VASP (PBEsol with hybrid band edges) gives a crystal of GaAs with beryllium doping of 10^17 per cm³, thermally annealed at 550 °C following 650 °C growth at anion share 0.4 under hydrogen at 10^−1 bar (remark: in holes, at the solubility limit) a log10 of the doping limit per cm³ of 19.50.
HSE (33% exact exchange) defect and phase energies in mass action gives GaAs, doped with 10^18.5 cm⁻³ Zn, grown at 850 °C with anion share 0 (remark: in holes, at the solubility limit) a log10 of the doping limit per cm³ of 19.19.
VASP (PBEsol with hybrid band edges) gives the 4H polytype of SiC containing 10^19.3 Al atoms/cm³ and 10^20 Sn atoms/cm³ as dopants after growth at 2175 °C in a 10^−1 bar hydrogen ambient with anion share 1 (remark: hydrogen from H2 or its compound with the anion, whichever gives it the lower chemical potential; in holes, at the solubility limit) a log10 of the doping limit per cm³ of 18.05.
HSE06 defect energies with mass action gives a solid solution of 20 mol% MoS2 in WS2, Nb-doped at a level of 10^20.6 cm⁻³, after growth at 1000 °C with anion share 0.8 (remark: in holes, at the solubility limit) a log10 of the doping limit per cm³ of 20.58.